Computed values

ωB97M-V/C-PCM//B3LYP-D4 gives the aqueous cleavage of the Ge-Ge bond of Ge(GeH3)(OH)2-GeH3 (a cluster model of germanium) by HF with HCl (3 further explicit waters, etchant at 1 mol/L, its parts already together, associative path) (remark: this method missed its lab check; the change with temperature is unreliable; ωB97M-V's barriers for Ge and SiGe are far above those from measured etch rates) a log10(k_Eyring/s⁻¹) per bond at 80 °C with 1 mol/L pre-associated etchant of -10.5. PBEsol ΔSCF on r2SCAN geometries predicts that a Zn antisite on the Ga site in InGaZnO4 (IGZO) in P2/m (Ga and Zn ordered in rows, charge -1, atom: Zn with 5 O at 1.98 to 2.33 Å, part of the defect) (remark: such values missed their lab check, which had only other elements) has a Zn 2p core-level shift (CLS) referenced to the ideal bulk crystal of -0.56 eV. ωB97M-V//ωB97X-D3(BJ) gives the gas-phase electron-impact dissociative ionization Ru(CO)4(OH2) + e⁻ → H2O⁺ + Ru(CO)4 + 2e⁻ (remark: not checked against measurements) a thermodynamic threshold energy at 0 K of 12.80 eV. ωB97M-V//ωB97X-D3(BJ) gives the gas-phase dissociation Zr(OMe)4⁻ → Zr(OMe)3⁻ + OCH3 (remark: not checked against measurements; the ion is at best metastable) a 0 K dissociation energy of 4.02 eV. RPBE on r2SCAN+rVV10 geometries predicts that a shorted capacitor of polar (Pca21) Hf0.5Zr0.5O2 (111) between Ru(0001) electrodes (6 cation planes thick, ordered alloy, hcp Ru strained to fit the film, abrupt single-domain model, polarization counted from cubic fluorite, with 1/4 O added for each outermost cation at its top interface, polarized away from the top interface) (remark: not checked against measurements) has a ΔΦBn (top interface, vs. stoichiometric interface) of 0.08 eV. ωB97M-V/SMD//B3LYP-D4 predicts that the aqueous cleavage of the Ga-N bond of Ga(OH)2(H2O)-NHGa(OH)2(H2O) (a cluster model of GaN) by NH2OH (by its O) (extra explicit waters: 3, etchant: 1 M, path: new group binds to the metal first) (remark: this method missed its lab check; the change with temperature is unreliable; the metal has fewer neighbors than in many solids, so may react far more easily than its film; the metal may hold too few waters; ωB97M-V's barriers on metals are below measured ones; forms with a further bridge, which can be much lower, were left out) has an overall free-energy barrier ΔG‡ (80 °C, largest climb from the reactants or any earlier minimum) of 57.9 kJ mol⁻¹ and a common logarithm of the transition-state theory (TST) rate per bond per second in 1 molar etchant at 80 °C of 4.3. DFT (PBEsol) predicts that the band of the symmetric Si-C stretch of CH3 bonded to Si (mixed with the motion of the slab's own bonds; rock of CH3 bonded to Si; one mode per cell) at the reacting site after the step O-H* + SiMe3(NMe2) → O-SiMe3* + HNMe2 on amorphous Al2O3 with 7.2 OH per nm² (1.1 nm² cell) (remark: not checked against measurements; one small patch, and a learned potential made the glass; the product may have lower forms; rough, from few k-points) has an in-plane infrared intensity Ix + Iy per cell of 7.3 km/mol. RPBE//rev-vdW-DF2 gives the reaction Pt(CH3)(Cp)* → Pt(CH3)* + (Cp)* on Si-terminated PtSi(011) (axes b < a < c) (remark: this method puts whole depositions too far uphill; the surface itself rearranges) a ΔrE for separately adsorbed species of -0.79 eV. r2SCAN+rVV10 gives polar Pca2₁ Hf0.5Zr0.5O2 containing Ba on 3.12% of cation sites together with compensating O-site vacancies on 1.56% of O sites ((111) film, +3% biaxial strain, Zr16Hf15BaO63 SQS cell, single domain, axis 1 = long axis, axis 3 ∥ P (fluorite reference)) (remark: not checked against measurements) a piezoelectric stress constant e31 of -3.55 C/m2, a piezoelectric stress constant e32 of -2.40 C/m2, a piezoelectric stress constant e15 of -0.62 C/m2 and a piezoelectric stress constant e24 of 0.53 C/m2. PBE0-D3(BJ)//ωB97X-D3(BJ) predicts that the gas-phase dissociation GeCl4(NMe3) → GeCl4 + NMe3 (remark: not checked against measurements) has an energy required to break the bond at T = 0 K of 0.24 eV. RPBE ΔSCF on r2SCAN+rVV10 geometries predicts that an F atom (bonded to Hf) of intact adsorbed HfF4 on pristine W(110) (surface concentration Γ = 0.88 nm⁻²) (remark: not checked against measurements) has a F 1s CLS vs. Hf-bonded F in gas-phase HfF4 (WF of the adsorbate-free surface added) of -3.17 eV. PBEsol (partly with r2SCAN force constants) + T-matrix and Boltzmann transport predicts that Nb substituting for Ga in ZB gallium arsenide (neutral charge state, spin magnetic moment 2 μB) (remark: the same calculation in r2SCAN missed its lab check; leaves out scattering by the defect's spin or reorientation; from a small supercell, whose images affect the defect strongly) has a defect concentration for a 10% reduction in lattice thermal conductivity at room temperature of 1.8e+19 per cm³ and a defect concentration for a 50% reduction in lattice thermal conductivity at room temperature of 3.6e+20 per cm³. r2SCAN+rVV10 gives bis(cyclopentadienyl)dihydridomolybdenum adsorbed on a full inhibitor layer of acetic acid (bound by AcOH → C2H3O2* + ½ H2; 5.6 per nm²), less one molecule per cell, on bare TiN(100) (1.78 nm² cell) a shortest distance from the molecule's C to the surface's Ti of 3.15 Å, a height of the precursor's Mo relative to the undisturbed layer's topmost non-H atom of 1.0 Å and a Bader charge of the adsorbate of 0.01 e. HSE06 on r2SCAN geometries predicts that an extra Cd atom in amorphous Al2O3 (charge 0, mean over cells' lowest sites) (remark: not checked against measurements; a learned potential made the glass) has a formation energy with μ_Cd set to the energy of an isolated Cd atom of 1.49 eV. ωB97M-V//PBE0-D3(BJ) predicts that the gas-phase reaction Rh(C5Me5)(cod) → Rh(cod) + C5Me5 (cod: 1,5-cyclooctadiene) (remark: not checked against measurements) has a bond dissociation enthalpy, ΔH_298 of 385.8 kJ mol⁻¹, a G(products) − G(reactants) at 298 K and 1 bar of 316 kJ mol⁻¹, a G(products) − G(reactants) at 500 K and 1 bar of 269 kJ mol⁻¹ and a G(products) − G(reactants) at 700 K and 1 bar of 222 kJ mol⁻¹. r2SCAN+rVV10 gives tetrakis(ethylmethylamido)hafnium adsorbed on hydroxylated m-ZrO2(-111), bridging OH coverage 4.5 nm⁻² (simulation cell cross-section 1.33 nm²) (remark: includes a rearrangement of the surface) a shortest distance from the molecule's Hf to the surface's O of 2.17 Å, a shortest distance from the molecule's N to the surface's Zr of 2.43 Å, a shortest distance from the molecule's N to the surface's H of 2.37 Å, a maximum relative elongation of the molecule's Hf–N bonds on adsorption of 15 % and a Bader charge of the adsorbate of 0.04 e. r2SCAN on PBEsol geometries predicts that vacancies created by randomly removing Si atoms in HfSi (hafnium monosilicide) in Pnma (12% of Si sites, equivalent to 6.2 per 100 total lattice sites) has an approximate relative contribution of hafnium to the PDOS at EF of 93 % and an approximate relative contribution of silicon to the PDOS at EF of 7 %. transition-state theory on rev-vdW-DF2//r2SCAN+rVV10 predicts that SiH4 adsorbed on Si(100)-(2×1) with two Cl per dimer, one on each dimer atom (A = 1.18 nm², P = 10 Pa) (remark: not checked against measurements) has a log10 θeq of the intact molecule at 250 °C, neglecting reactions of -8.2. DFT (r2SCAN) predicts that a Mg interstitial in bixbyite scandium oxide has a closest magnesium–oxygen distance, charge state +1 of 2.04 Å and a closest magnesium–oxygen distance, charge state 0 of 2.04 Å. r2SCAN+rVV10 gives bis(ethylcyclopentadienyl)ruthenium adsorbed on beta-Si3N4 (0001) with 6.0 OH and 6.0 NH groups per nm² (simulation cell cross-section 1.50 nm²) (remark: the slab has a lower form) a shortest distance from the molecule's Ru to the surface's H of 2.57 Å and a Bader charge of the adsorbate of 0.07 e. ωB97M-V/SMD//B3LYP-D4 predicts that the aqueous oxidation of the Ge-Si bond of Ge(SiH3)(OH)2-SiH3 (a cluster model of SiGe) by H2O2 (3 further explicit waters, etchant at 1 mol/L, multistep oxidation) (remark: this method missed its lab check) has a Gibbs free energy of the reactant complex relative to the separated reactants at 25 °C of 18.1 kJ mol⁻¹, a free energy of TS1 with respect to the isolated reactants at 25 °C (Si–O formation with 2 H transfers) of 84.9 kJ mol⁻¹, a free energy at 25 °C of the 1st intermediate, before bond scission, taking the separated reactants as zero of 79.2 kJ mol⁻¹, a relative free energy of TS2 at 25 °C (Ge-Si cleavage, separated reactants taken as zero) of 80.4 kJ mol⁻¹, a ΔG(INT2) vs. separated reactants (bond broken, site left vacant, 25 °C) of 27.6 kJ mol⁻¹ and a Gibbs energy of the third transition state relative to the separated reactants (Ge-O forms, O-O breaks and 2 H transfers, 25 °C) of 66.4 kJ/mol. ωB97M-V/SMD//B3LYP-D4 with no outer waters gives the aqueous species Al(NO3)(OH)(H2O)4⁺ (octahedral, singlet, ligand bound by 1 O; ligand, in any protonation state: nitrate) an IAO charge on Al of 1.50 e, a Σq_IAO over the NO3 ligand of -0.67 e, an average net charge per water ligand from IAO population analysis of 0.20 e, an IAO charge on the hydroxide ligand of -0.62 e and an IAO charge on the most positive H of 0.452 e. PBE0-D3(BJ)/SMD//B3LYP-D4 with no outer waters predicts that the aqueous conversion of [Fe(OH)(H2O)5]⁺ (octahedral, quintet) to [Fe(OH)(H2O)4]⁺ (trigonal bipyramidal, quintet) (balanced by liquid water) (remark: not checked against measurements) has a standard free energy change ΔG° at 25 °C of -0.5 kJ mol⁻¹. DFT (r2SCAN) gives tetragonal (P42/nmc) HfO2 with Tb on 12.5% of the cation sites and compensating vacancies on 3.12% of the O sites (stress-free, one quasi-random Hf28Tb4O62 cell) (remark: the same calculation in r2SCAN+rVV10 missed its lab check; the tetragonal cell is distorted, and is tetragonal only on average; the cell is held, and may deform if free) a tr(ε^S)/3 (static, relative) of 30.4, a minimum principal value of the static relative permittivity tensor at fixed strain of 27.8, a second-largest principal static permittivity at constant strain of 28.6 and a highest principal component of the static clamped-strain permittivity of 34.9.